Simulation summary

## clean β-Ga₂O₃(010) surface, surface Ga atom (bonded to 5 O; 1.8 Å below the adsorbate-free surface's top heavy atom) beside reacted WF6 (split into F5W (on Ga and O) and F (on Ga)), surface coverage 0.73 nm⁻²
r²SCAN+rVV10 results
remark: the surface is metastable, as it has a lower form; other products may be lower
shortest bond length Ga-O: 1.86 Å
longest bond length Ga-O: 2.00 Å